DFT results

According to ωB97M-V//r2SCAN+rVV10, the reaction AlCl3* + CH3CN(g) → AlCl3(CH3CN)* at a top Al atom (originally bonded to 3 O) on Al2O3(0001) (α phase, bare surface) (in-plane supercell area: 1.37 nm2) (remark: not checked against measurements; a state may be metastable) has a reaction energy of the ligand's uptake of 1.48 eV.

At the HSE06 hybrid DFT level, an O vacancy with 2 N in place of 2 O beside it near the interface of amorphous HfO2 on amorphous In2O3 (1.0 Å into the amorphous HfO2 from interface 1) (remark: one site in one model; involves a charge at which two N have bonded as N2 or its anion; the defect moves or rebonds away from this site; its depth differs with its charge) shows a net spin moment (charge state +6) of 0.00 μB.

According to rev-vdW-DF2//r2SCAN+rVV10, the reaction CoCp2 → Co(C5H5)* + C5H5* (dissociative adsorption) on pristine Co(0001) surface (0.84 nm² simulation cell) (remark: r2SCAN+rVV10 missed its lab check on barriers; a barrierless path may exist; a higher saddle may lie on the way; the saddle covers only part of the step) has an activation barrier (from the adsorbed state) of 0.33 eV, a transition-state energy (relative to the separated reactants) of -0.59 eV, a reverse barrier of 1.88 eV and an overall barrier (largest rise from any state to a later one) of 0.33 eV.

According to PBEsol ΔSCF on r2SCAN geometries, the Sc_{Zr}–Sc_{Zr} center in monoclinic ZrO2 (P21/c) (charge 0, atom: Sc with 7 O at 2.08 to 2.25 Å, part of the defect) (remark: such values missed their lab check, which had only other elements) has a core-level Sc 2p binding-energy shift (relative to Sc on Zr's site at charge -1) of 0.15 eV.

According to r2SCAN meta-GGA, interstitial O next to interstitial O in HfO2 (Pca21) (charge -4, at a 3-fold site of O, C1 symmetry, local vibrational mode: the only one found about its light atoms) (remark: its lab check passed, but had no case like this; may lie within the host's longitudinal optical band) has a harmonic wavenumber of 823 cm-1 and a harmonic wavenumber (¹⁸O in place of ¹⁶O at both of the defect's O) of 816 cm-1.

At the r2SCAN meta-GGA level, Co on Ti's site in anatase TiO2 (I41/amd) (net spin 3 μB at charge 0 and 4 μB at charge -1, in a metastable form at charge 0) (remark: the same atoms are lower as another defect; a lower electronic state was found; such values missed their lab check) shows an emission width at 0 K (electron capture at charge 0) of 0.52 eV.

At the r2SCAN on HSE06 geometries level, the Zn_{Al}–Li_{Al} center in w-AlN (charge -1, spin 1, about Cs symmetry, nucleus: N with 3 Al at 1.83 to 1.85 Å and 1 Li at 1.93 Å, 3.41 Å from the atom with the most spin, mean of 2 alike) shows a quadrupole coupling eQVzz/h of ¹⁴N of -0.50 MHz and a net spin on the atom (in its Voronoi cell) of 0.070 electrons.

At the HISS + transition-state theory with r2SCAN prefactors level, substitutional F at the O site in a-InGaZnO with In:Ga:Zn = 10:1:1 (mean value over the sites) (remark: a learned potential made the glass; not checked against measurements; a lower hop is often missed; one hop doesn't show how mobile it is) shows a log10 of the lowest-barrier hop's rate per second (charge +1, F moves to another place, at 100 °C) of -11.9, a log10 of the lowest-barrier hop's rate per second (charge +1, F moves to another place, at 250 °C) of -4.7 and a log10 of the lowest-barrier hop's rate per second (charge +1, F moves to another place, at 400 °C) of -0.7.

According to r2SCAN meta-GGA, a Zn atom (bonded to 4 O; 2.40 Å from the defect) at interstitial H (charge -1; as a hydroxyl; nearest metals Zn at 2.3 Å, Zn at 2.4 Å, Zn at 2.5 Å, In at 2.5 Å and Zn at 2.8 Å) in amorphous In-Ga-Zn oxide (In:Ga:Zn = 5:1:6) (remark: not checked against measurements; a learned potential made the glass; it may ionize in a larger cell; metals trap two of the electrons, and in HSE06 such forms are almost never as stable as charge +1; without the cell's charged background, about 0.2 eV higher per unit of positive charge; with the core hole its sign may differ) has an initial-state Zn 1s binding-energy shift (relative to its element's mean in the defect-free film) of -0.25 eV and an initial-state Zn 1s binding-energy shift (relative to the same atom without the defect) of -0.34 eV.

At the optB88-vdW//rev-vdW-DF2 level, SiH3SiH2SiH2 on Si-terminated tetragonal WSi2(112) in the presence of preadsorbed tungsten (18.5 × 10¹⁴ atoms/cm²) (periodic surface cell of 1.24 square nanometres) (remark: the same calculation in rev-vdW-DF2 missed its lab check on clean surfaces; an adsorbate has partly split; an adsorbed state may be short-lived; the layer is metastable) shows a formation energy (against SiH4(g) and H2(g)) of -5.51 eV and a change in adsorption energy from the clean surface (positive if weaker) of -4.42 eV.

At the RPBE//rev-vdW-DF2 level, CH2OH adsorbed at Rh(111) with 2.5 nm⁻² of pre-adsorbed Me-amd (1.57 nm² cell, Me-amd: N,N'-dimethylacetamidinate) (remark: the same calculation in rev-vdW-DF2 missed its lab check on clean surfaces; the clean surface's cell may differ in width) shows a change in adsorption energy from the clean surface (positive if weaker) of 0.34 eV.

At the LAK with a full core hole on r2SCAN geometries level, the mean spectrum of 8 random O atoms in amorphous indium gallium zinc oxide with an atomic ratio of In:Ga:Zn = 1:4:1 (defect-free, melt-quenched sample 4, broadened by 1 eV, energy scale aligned to the experimental peak of ZnO) (remark: such values missed their lab check; a learned potential made the glass) shows an onset of the O K-edge absorption (where the cross-section reaches 0.25 Mb) of 532.16 eV, a centroid of the O K-edge absorption (over 528 to 548 eV) of 538.72 eV, a peak energy of the O K-edge absorption (1st of 2 peaks) of 534.2 eV and a peak energy of the O K-edge absorption (2nd of 2 peaks) of 537.8 eV.